First-principles data

- tetragonal Ru5Ta4V (P4/mmm): DFT (r2SCAN) bare conduction-electron plasma energy Ep 4.83 eV, lowest unscreened intraband plasma energy over electric-field directions 3.71 eV, first (lowest) plasmon energy 10.48 eV, absorptance averaged over the solar spectrum in the opaque limit 39 %, light transmittance τv of a 10 nm layer 15 %, spectral extent of optical hyperbolicity 0.00 eV
- rhombohedral BiNiSn (R-3m): r²SCAN+rVV10 bare conduction-electron plasma energy Ep 5.00 eV, lowest unscreened intraband plasma energy over electric-field directions 4.46 eV, first (lowest) plasmon energy 15.34 eV, −Re(ε)/Im(ε) at a wavelength of 633 nm 0.04, absorptance averaged over the solar spectrum in the opaque limit 38 %, light transmittance τv of a 10 nm layer 21 %
- tetragonal P2Ru2Y (I4/mmm): DFT (r2SCAN) bare conduction-electron plasma energy Ep 4.33 eV, lowest unscreened intraband plasma energy over electric-field directions 3.71 eV, first (lowest) plasmon energy 20.58 eV, absorptance averaged over the solar spectrum in the opaque limit 49 %, light transmittance τv of a 10 nm layer 31 %, spectral extent of optical hyperbolicity 0.00 eV
- monoclinic Ga5Ni2Zr4 (P2/m): DFT (r2SCAN) bare conduction-electron plasma energy Ep 3.44 eV, lowest unscreened intraband plasma energy over electric-field directions 2.65 eV, first (lowest) plasmon energy 15.80 eV, absorptance averaged over the solar spectrum in the opaque limit 44 %, light transmittance τv of a 10 nm layer 20 %, spectral extent of optical hyperbolicity 0.00 eV
- hexagonal Al3PZr5 (P63/mcm): DFT (r2SCAN) bare conduction-electron plasma energy Ep 2.64 eV, lowest unscreened intraband plasma energy over electric-field directions 2.06 eV, first (lowest) plasmon energy 16.68 eV, −Re(ε)/Im(ε) at a wavelength of 633 nm 0.00, absorptance averaged over the solar spectrum in the opaque limit 45 %, light transmittance τv of a 10 nm layer 26 %
- orthorhombic CLa4O3 (Cmmm): DFT (r2SCAN) bare conduction-electron plasma energy Ep 4.70 eV, lowest unscreened intraband plasma energy over electric-field directions 4.63 eV, first (lowest) plasmon energy 12.10 eV, absorptance averaged over the solar spectrum in the opaque limit 51 %, light transmittance τv of a 10 nm layer 67 %, spectral extent of optical hyperbolicity 0.00 eV
- tetragonal CuHf2Mn (P4/mmm): DFT (r2SCAN) bare conduction-electron plasma energy Ep 4.37 eV, lowest unscreened intraband plasma energy over electric-field directions 3.13 eV, first (lowest) plasmon energy 17.13 eV, absorptance averaged over the solar spectrum in the opaque limit 43 %, light transmittance τv of a 10 nm layer 32 %, spectral extent of optical hyperbolicity 0.00 eV
- tetragonal Mo5NbTa4 (P4/mmm): DFT (r2SCAN) bare conduction-electron plasma energy Ep 7.84 eV, lowest unscreened intraband plasma energy over electric-field directions 7.54 eV, first (lowest) plasmon energy 11.34 eV, −Re(ε)/Im(ε) at a wavelength of 633 nm 0.19, absorptance averaged over the solar spectrum in the opaque limit 33 %, light transmittance τv of a 10 nm layer 25 %
- Fe6NiRh (Cmmm): DFT (r2SCAN) bare conduction-electron plasma energy Ep 5.58 eV, lowest unscreened intraband plasma energy over electric-field directions 5.41 eV, first (lowest) plasmon energy 14.83 eV, −Re(ε)/Im(ε) at a wavelength of 633 nm 0.16, absorptance averaged over the solar spectrum in the opaque limit 37 %, light transmittance τv of a 10 nm layer 23 %
- Ta4GeC2P (P-6m2): DFT (r2SCAN) bare conduction-electron plasma energy Ep 4.32 eV, lowest unscreened intraband plasma energy over electric-field directions 4.26 eV, first (lowest) plasmon energy 22.09 eV, absorptance averaged over the solar spectrum in the opaque limit 43 %, light transmittance τv of a 10 nm layer 22 %, spectral extent of optical hyperbolicity 0.00 eV
- orthorhombic Co5Mn3 (Cmmm): DFT (r2SCAN) bare conduction-electron plasma energy Ep 4.14 eV, lowest unscreened intraband plasma energy over electric-field directions 4.06 eV, first (lowest) plasmon energy 9.10 eV, −Re(ε)/Im(ε) at a wavelength of 633 nm 0.33, absorptance averaged over the solar spectrum in the opaque limit 40 %, light transmittance τv of a 10 nm layer 26 %
- orthorhombic As2Ta5W (Immm): DFT (r2SCAN) bare conduction-electron plasma energy Ep 3.79 eV, lowest unscreened intraband plasma energy over electric-field directions 2.76 eV, first (lowest) plasmon energy 21.95 eV, absorptance averaged over the solar spectrum in the opaque limit 43 %, light transmittance τv of a 10 nm layer 20 %, spectral extent of optical hyperbolicity 0.00 eV